[r2SCAN] InO in Fm-3m: formation energy from the elements = -1.4 eV atom⁻¹
[r2SCAN] Na₂TaNbO₆ in No. 146: calculated band gap = 4.8 eV
[r2SCAN] LiPdH₂ in No. 166: net spin moment = 0.0 μ_B/atom
[r2SCAN] Sn12As2P7 in P3m1: mass per unit volume = 5.98 g/cm^3, crystal binding energy relative to isolated atoms = 3.27 eV atom⁻¹, electronic density of states at the Fermi level N(EF) = 0.296 per eV per atom
[HSE06] Ba(N3)Cl in P21/m: calculated band gap = 5.4 eV
[r2SCAN, from the optical spectrum] BaPt₆B₄ in No. 164: plasma frequency of the conduction electrons = 4.25 eV
[an independent-particle absorption spectrum (r2SCAN+rVV10, shifted to HSE06's gap)] KNaLuF5 in C2221, gap: HSE06, wavelength: 589, thickness: 500: Abbe's number = 115.0
[r2SCAN] rock-salt NaBr in Fm-3m: net spin moment = 0.0 μ_B/atom
[r2SCAN] PbSO₃ in No. 11: formation energy from the elements = -1.4 eV atom⁻¹; vs observed: PbSO3 (phase not stated): formation enthalpy -669.9 kJ/mol, or -1.389 eV/atom (298 K)
[r2SCAN+rVV10] CsPbI₃ in No. 194: static k value = 20
[r2SCAN] rock-salt YO: formation energy from the elements = -3.0 eV atom⁻¹
[r2SCAN] PtSnO₄ in No. 10: average volume per atom = 11 Å3/atom